Calculated properties

Formula  Symmetry  Functional  Remark  Mixing energy relative to CuAlO2 and CuYO2 in the R-3m structure [meV atom⁻¹]
Cu3Y2AlO6  No. 12  hybrid DFT (HSE06)  doubtful: the cell and its end members may not have kept one structure  75.50